When a substitutional Sb impurity at the Sn site (next to 3 S and 3 Se) in ordered Sn0.5Ge0.5S0.5Se1.5 (P3m1, trigonal) (25% Sb doping) is calculated with r2SCAN+D3(BJ), the lattice parameter a is 3.673 Å, the unit cell dimension c is 24.35 Å, the average nearest-neighbor distance at the 6-coordinate dopant site is 2.681 Å and the atomic volume change ΔΩ/Ω_0 is -0.134 %. When TlCu2InCl6 (R-3, rhombohedral) is calculated with DFT-PBEsol, the lattice parameter a is 6.589 Å and the unit cell dimension c is 21.54 Å. We ran DFT-r2SCAN on rock salt aluminum arsenide and found that its lattice parameter a is 5.258 Å, its mass density is 4.655 g/cm³, its average nearest-neighbor distance ⟨d_NN⟩ is 2.629 Å and its mean nearest-neighbour (NN) distance of arsenic for a coordination number of 6 is 2.629 Å. Measurements on AlAs (zincblende, F-43m) find a density of 3.76 g/cm³ (calculated from lattice parameter). When a substitutional S impurity at the As site in La2PdZnAs2O2 (P-4m2, tetragonal) (1 out of 8) is calculated with DFT-r2SCAN, the lattice parameter a is 4.108 Å, the unit cell dimension c is 8.918 Å, the average nearest-neighbor distance at the 4-coordinate dopant site is 2.738 Å and the atomic volume change ΔΩ/Ω_0 is 0.056 %. When Fe7Co (P4/mmm) is calculated with DFT-PBEsol, the lattice parameter a is 3.952 Å, the unit cell dimension c is 5.600 Å, the mass density is 8.541 g/cm³, the average nearest-neighbor distance ⟨d_NN⟩ is 2.421 Å and the mean nearest-neighbour (NN) distance of cobalt for a coordination number of 8 is 2.420 Å. We ran DFT-r2SCAN on a substitutional Pd impurity at the Cu site (site 3 of 3) in Sr2Cu4AlGe3 (C222, orthorhombic) (1 out of 12) and found that its lattice parameter a is 5.983 Å, its b-axis length is 5.980 Å, its unit cell dimension c is 10.32 Å, its average nearest-neighbor distance at the 5-coordinate dopant site is 2.556 Å and its atomic volume change ΔΩ/Ω_0 is 0.654 %. When KBa2SbO (C2/m) is calculated with DFT-HSE06, the lattice parameter a is 5.396 Å, the unit cell dimension c is 5.275 Å, the mass density is 4.882 g/cm³, the average nearest-neighbor distance ⟨d_NN⟩ is 2.889 Å and the mean nearest-neighbour (NN) distance of antimony for a coordination number of 12 is 3.787 Å. When a substitutional Sb impurity at the As site in In3P2As (Pmm2, orthorhombic) (1 out of 4) is calculated with DFT-r2SCAN, the lattice parameter a is 4.249 Å, the b-axis length is 12.75 Å, the unit cell dimension c is 6.000 Å, the average nearest-neighbor distance at the 4-coordinate dopant site is 2.764 Å and the atomic volume change ΔΩ/Ω_0 is 1.822 %. We ran DFT-r2SCAN on Hf3InN (Cmcm, orthorhombic) and found that its lattice parameter a is 3.328 Å, its b-axis length is 11.75 Å and its unit cell dimension c is 9.048 Å. When Al substituting for Co (next to 6 Co and 6 Ni) in Co5Ni3 (I-4m2) (1 in 20) is calculated with DFT-PBEsol, the lattice parameter a is 3.480 Å, the unit cell dimension c is 13.82 Å, the average nearest-neighbor distance at the 12-coordinate dopant site is 2.489 Å and the atomic volume change ΔΩ/Ω_0 is 0.569 %. When VCr2Mn (F-43m) is calculated with DFT-r2SCAN (remark: doubtful), the lattice parameter a is 5.944 Å, the mass density is 6.637 g/cm³, the average nearest-neighbor distance ⟨d_NN⟩ is 2.574 Å and the shortest interatomic distance is 2.574 Å. When Sn substituting for Ga in YPdGa2 (Cmcm) (1 in 16) is calculated with DFT-r2SCAN, the lattice parameter a is 4.414 Å, the b-axis length is 10.16 Å, the unit cell dimension c is 6.623 Å, the average nearest-neighbor distance at the 5-coordinate dopant site is 2.733 Å and the atomic volume change ΔΩ/Ω_0 is 1.280 %.